Calculated properties

SiO2 on Si(001), 1.5% biaxial tensile strain, Si atom (bonded to 4 O at 1.62 to 1.64 Å; 5.4 Å from the defect's centre; 4.0 Å into the amorphous SiO2 from the other interface) at interstitial H (charge +1; 4.7 Å into the amorphous SiO2 from the interface) in a stack by r2SCAN ΔSCF on HSE06 geometries (remark: atoms' shifts narrowly missed their lab check; one small model of the interface; the frozen core made Si's shifts 12% too large in test molecules) -> Si 2p binding energy shift with respect to the same atom without the defect 0.52 eV